DFT results

With GGA-PBEsol, we obtain for MgAsP in Pna21, no. 33 an electron band mass of 0.48 m₀.

With r²SCAN, we obtain for VPO5 in P42/mbc, no. 135 (-1% uniaxial strain parallel to [001]) an electron band mass of 2.86 m₀.

Calculations on H3PO4 in Cm (at 2 GPa) with rev-vdW-DF2 yield an electron band mass of 0.49 m₀.

Calculations on Sn5Ge3O8 in P4mm (-1.2% biaxial strain in the (001) plane) with rev-vdW-DF2 yield an electron band mass of 0.28 m₀.